First-principles data

## MgInRhO₄ in P4₁22, at 300 K
r²SCAN results
frequency below which heat is carried (50%): 62 cm-1
frequency below which heat is carried (90%): 121 cm-1

## Zn2GaV3O8 in R-3, at 300 K
r²SCAN+U results
frequency below which heat is carried (50%): 70 cm-1
frequency below which heat is carried (90%): 165 cm-1

## hexagonal lanthanum oxysulfide, at 600 K
r²SCAN results
frequency below which heat is carried (50%): 60 cm-1
frequency below which heat is carried (90%): 134 cm-1

## Rb₂NaAlAs₂ in Ibam, at 300 K
r²SCAN+rVV10 results
frequency below which heat is carried (50%): 38 cm-1
frequency below which heat is carried (90%): 136 cm-1

## potassium lanthanum sulfide (KLaS₂) in R-3m, at 300 K
r²SCAN+rVV10 results
frequency below which heat is carried (50%): 65 cm-1
frequency below which heat is carried (90%): 119 cm-1

## SrAl₂GeO₆ in C2/c, at 600 K
r²SCAN results
frequency below which heat is carried (50%): 73 cm-1
frequency below which heat is carried (90%): 493 cm-1

## marinite Li₂Co(SO₄)₂, at 300 K
r²SCAN+U results
frequency below which heat is carried (50%): 66 cm-1
frequency below which heat is carried (90%): 161 cm-1

## Rb₂PdSe₂ in Immm, at 300 K
r²SCAN+rVV10 results
frequency below which heat is carried (50%): 40 cm-1
frequency below which heat is carried (90%): 88 cm-1

## Cu₂HgGeTe₃S in Cm, at 300 K
r²SCAN+rVV10 results
frequency below which heat is carried (50%): 21 cm-1
frequency below which heat is carried (90%): 73 cm-1

## NiCr3S6 in R-3, at 600 K
r²SCAN results
frequency below which heat is carried (50%): 69 cm-1
frequency below which heat is carried (90%): 139 cm-1

## LaCuO3 in Pbcm, at 600 K
r²SCAN results
frequency below which heat is carried (50%): 56 cm-1
frequency below which heat is carried (90%): 178 cm-1

## rhombohedral boron carbide, at 300 K
r²SCAN results
frequency below which heat is carried (50%): 176 cm-1
frequency below which heat is carried (90%): 352 cm-1

## RbSmP₄O₁₂ in C2/c, at 600 K
r²SCAN results
frequency below which heat is carried (50%): 53 cm-1
frequency below which heat is carried (90%): 534 cm-1

## palladium(II) bromide (PdBr₂) in C2/c, at 300 K
r²SCAN+rVV10 results
frequency below which heat is carried (50%): 69 cm-1
frequency below which heat is carried (90%): 111 cm-1

## Sr2ZnAs2 in Cmc21, at 600 K
r²SCAN+rVV10 results
frequency below which heat is carried (50%): 42 cm-1
frequency below which heat is carried (90%): 126 cm-1

## SrScSi₄N₇ in P6₃mc, at 600 K
r²SCAN results
frequency below which heat is carried (50%): 98 cm-1
frequency below which heat is carried (90%): 417 cm-1